When Hf2Sb3Zr3 [No. 193] is calculated with MS-PBEl, the density of electronic states g(E) within roughly 0.4 eV on either side of the Fermi level is 0.820 states/eV per atom.
When a neutral P interstitial in TaNbMo5P7 [P3m1] (42-atom cell) is calculated with r²SCAN, the density of electronic states g(E) within roughly 0.4 eV on either side of the Fermi level is 0.448 states/eV per atom.
We ran optPBE-vdW on In(Au)^{0} in Au2Cu3InSn6 [No. 148] (calculated in a cell of 24 atoms) and found that its density of electronic states g(E) within roughly 0.4 eV on either side of the Fermi level is 0.395 states/eV per atom.
We ran HSE on O(i)^{0} in LaO4Sc2 [No. 227] (calculated in a cell of 56 atoms) and found that its density of electronic states g(E) within roughly 0.4 eV on either side of the Fermi level is 0.068 states/eV per atom.
When Ti(In) in InNi3 [No. 194] (1 in every 6 substituted) is calculated with GGA-PBEsol, the density of electronic states g(E) within roughly 0.4 eV on either side of the Fermi level is 1.151 states/eV per atom, the electron spin polarization in an energy window around EF is -9.53 %, the net spin magnetic moment per cell is 1.465 μ_B and the largest local magnetic moment (spin contribution) is 0.097 μ_B.
When La2Cu4Ga3Sn [P-4m2] is calculated with HISS, the density of electronic states g(E) within roughly 0.4 eV on either side of the Fermi level is 0.409 states/eV per atom.
When Al(V)^{0} (site 1 of 2) in AlC2MgV4 [No. 187] (calculated in a cell of 32 atoms) is calculated with r²SCAN, the density of electronic states g(E) within roughly 0.4 eV on either side of the Fermi level is 0.588 states/eV per atom.
When V(La)^{0} (site 2 of 2) in La6NS2Se3 [No. 12] (calculated in a cell of 36 atoms) is calculated with HSE, the density of electronic states g(E) within roughly 0.4 eV on either side of the Fermi level is 0.314 states/eV per atom.
When Y(Ba) (site 1 of 2) in Ba3Ir2O9Sc [No. 164] (1 in every 6 substituted) is calculated with MS-PBEl, the density of electronic states g(E) within roughly 0.4 eV on either side of the Fermi level is 0.400 states/eV per atom, the electron spin polarization in an energy window around EF is -48.67 %, the net spin magnetic moment per cell is 4.997 μ_B and the largest local magnetic moment (spin contribution) is 0.912 μ_B.
When Al(Ge) in Ge2PdYZn [No. 119] (1 in every 10 substituted) is calculated with HSE, the density of electronic states g(E) within roughly 0.4 eV on either side of the Fermi level is 0.188 states/eV per atom.
We ran r²SCAN on In3Ni5RhSn3 [No. 25] and found that its density of electronic states g(E) within roughly 0.4 eV on either side of the Fermi level is 0.470 states/eV per atom.
When Mg substituting for In (4-fold site) in In2CuAu3Sn3 [P3m1] (1 in 8) is calculated with HSE, the density of electronic states g(E) within roughly 0.4 eV on either side of the Fermi level is 0.303 states/eV per atom.